Calculated properties

r2SCAN+rVV10 predicts that a free-standing (011) film of 12 cation layers cut from antipolar orthorhombic (Pbca) ZrO2 (indexed on a 10.1 × 5.3 × 5.1 Å cell, bare) (remark: not checked against measurements) has a mean cation Bader charge in cation layer 1 (counted from the surface, mean of both faces) of 2.58 e, a mean cation Bader charge in cation layer 2 (counted from the surface, mean of both faces) of 2.65 e, a mean cation Bader charge in cation layer 3 (counted from the surface, mean of both faces) of 2.68 e, a mean cation Bader charge in cation layer 4 (counted from the surface, mean of both faces) of 2.68 e, a mean cation Bader charge in cation layer 5 (counted from the surface, mean of both faces) of 2.68 e and a mean cation Bader charge in cation layer 6 (counted from the surface, mean of both faces) of 2.68 e.
r2SCAN+rVV10 gives a slab model of the orthorhombic Pca21 HfO2 (111) surface (free-standing, 5 cation layers) (polar direction c, strained -1.5% along both in-plane directions, no surface passivation) (remark: not checked against measurements) a mean cation Bader charge in cation layer 1 (counted from the polarization's positive face) of 2.63 e, a mean cation Bader charge in cation layer 2 (counted from the polarization's positive face) of 2.66 e, a mean cation Bader charge in cation layer 3 (counted from the polarization's positive face) of 2.66 e, a mean cation Bader charge in cation layer 4 (counted from the polarization's positive face) of 2.66 e and a mean cation Bader charge in cation layer 5 (counted from the polarization's positive face) of 2.63 e.
r2SCAN+rVV10 predicts that an antipolar Pbca Hf0.5Zr0.5O2 (100) slab in vacuum (2 cation layers) (orientation given in the axes of a 10.0 × 5.2 × 5.1 Å cell, Hf planes alternating with Zr planes, both faces clean) (remark: not checked against measurements) has a mean cation Bader charge in cation layer 1 (counted from the surface, mean of both faces) of 2.56 e.